1. CrV₂Ti (1 1 0) (No. 71): r²SCAN E_vac − EF 4.0 eV
2. Sn₂ZnCdAs₄ (No. 82), temperature: 300: Boltzmann equation in the hybrid HSE06 (remark: k-mesh untested) direction-averaged lattice thermal conductivity κ_lat at 300 K from the HSE06 phonon BTE 11.10 W m-1 K-1, phonon thermal conductivity κph in the direction where it is lowest, from the Boltzmann equation with HSE06 at 300 K 11.01 W m-1 K-1, κL anisotropy (max/min) at 300 K from the HSE06 phonon BTE 1.02
3. Ni₃BiLi₂O₈ (No. 148): r²SCAN+U largest site-resolved magnetic moment 0.99 Bohr magnetons, saturation magnetic polarisation Js 0.23 T, energy of the lowest non-ferromagnetic order relative to the ferromagnetic state 2 meV per magnetic atom
4. Cu2HgSiS4 (Pmn21): r²SCAN maximum directional lattice thermal conductivity at 300 K from the Boltzmann transport equation with r2SCAN 1.70 W m-1 K-1, direction-averaged phonon thermal conductivity of the isotopically pure crystal at 300 K from the Boltzmann transport equation with r2SCAN 1.48 W m-1 K-1, Γ_4ph/Γ_total of heat-carrying phonons at 300 K (r2SCAN, BTE) 22.3 %, mean free path above which phonons carry half of the heat at 300 K (Boltzmann transport, r²SCAN) 90.7 nm, r2SCAN phonon thermal conductivity in the a direction at 300 K from Boltzmann transport theory 1.70 W m-1 K-1, κL along b at 300 K (r2SCAN, phonon BTE) 1.18 W m-1 K-1
5. AlPt₆Cr (No. 123): Meep, on r²SCAN wire-grid polarizer extinction ratio at 248 nm 22.1 dB, wire-grid transmittance T at λ = 248 nm 46 %
6. CdCu₂SiTe₃S (No. 8): r²SCANh (remark: without LO-TO splitting) top zone-centre optical mode 448 cm⁻¹
7. Cu₂CaSi₂ (1 1 2) (No. 139): r²SCAN E_vac − EF 4.3 eV
8. RuScCa₂O₆ (No. 14): r²SCAN minimum optical vibrational frequency 116 cm⁻¹
9. ordered Sn₀.₂₅Si₀.₇₅Te (No. 160): r²SCAN+rVV10 bulk modulus B0 35 GPa
10. GaCd₂CuTe₄ (No. 121): HSE06 volume 31 Å³/atom
11. Y3Ge5 (Fdd2), (010) surface: r²SCAN surface energy γ 0.8 J/m²
12. Sn₅Ag₆Ca₃ (No. 71): r²SCAN+rVV10 density ρ 7.09 g/cm³, E_hull (compound itself excluded from the hull) 3 meV/atom, cohesive energy per atom 3.44 eV/atom, Fermi-level density of states 0.38 per eV per atom
13. SnNb₂C MAX phase: r²SCAN heat of formation -0.5 eV/atom
14. InPtSr (2 1 0) (No. 62): r²SCAN+rVV10 surface energy γ 0.9 J/m²
15. InBa₂O (No. 63): rev-vdW-DF2 density ρ 5.89 g/cm³, E_hull (compound itself excluded from the hull) 86 meV/atom, Fermi-level density of states 0.41 per eV per atom
16. LuCuO2 (R-3m): Boltzmann equation in the hybrid HSE06 relative weight of the Wigner coherence term in κ_lat at 300 K (BTE with the HSE06 hybrid functional) 0.38 %, κL anisotropy (max/min) at 300 K from the HSE06 phonon BTE 1.48, phonon thermal conductivity κph in the direction where it is lowest, from the Boltzmann equation with HSE06 at 300 K 22.40 W m-1 K-1, average phonon broadening relative to mode frequency at 300 K from the BTE with the HSE06 hybrid functional 1.34 %, Tr(κph)/3 at 300 K at the HSE06 level 26.0 W m-1 K-1
17. ordered Mg₀.₅Zn₀.₅S (No. 115): r²SCAN, of the electrons alone, at long wavelengths refractive index anisotropy (Δn) 0.030, optical refractive index 2.130
18. Li₂SiO₃ (No. 36): HSE06 calculated smallest direct gap 7.50 eV
19. AgInS2 (Pna21): AMSET without the carriers' screening of phonons (r²SCAN's bands fitted to HSE06's, with spin-orbit coupling) AMSET hole drift mobility at T = 600 K 5 cm2/V·s, p-type PF_max (AMSET, 600 K) 7.4 μW/(cm K²), thermoelectric power from AMSET for 10¹⁹ holes/cm³ at 600 K 468 μV/K, peak p-type ZT at 600 K with an assumed lattice thermal conductivity 0.36, AMSET hole mobility along the second-best axis at 600 K 5 cm2/V·s, inverse hole lifetime due to polar phonons in the impurity-free crystal at 600 K 210.1 per ps
20. In₂Zn₃Te₆ (No. 5): r²SCAN+rVV10 total magnetic moment per atom 0.0 μB per atom
21. SnBeAsP (No. 9): r²SCAN r2SCAN phonon thermal conductivity in the a direction at 300 K from Boltzmann transport theory 27.69 W m-1 K-1, κL along b at 300 K (r2SCAN, phonon BTE) 27.49 W m-1 K-1, c-axis κ_lat at 300 K from first-principles Boltzmann transport (r²SCAN) 28.76 W m-1 K-1, mean free path above which phonons carry half of the heat at 300 K (Boltzmann transport, r²SCAN) 460.7 nm, direction-averaged phonon thermal conductivity of the isotopically pure crystal at 300 K from the Boltzmann transport equation with r2SCAN 29.57 W m-1 K-1, Γ_4ph/Γ_total of heat-carrying phonons at 300 K (r2SCAN, BTE) 6.0 %
22. ZnKAs (No. 194): r²SCAN+rVV10 heat of formation -0.6 eV/atom
23. Ti₃GaN₄ (No. 221): r²SCAN G-modulus 151 GPa, elastic modulus 380 GPa
24. Hg₃Te₂Se (No. 44): r²SCAN+rVV10 G-modulus 13 GPa, elastic modulus 36 GPa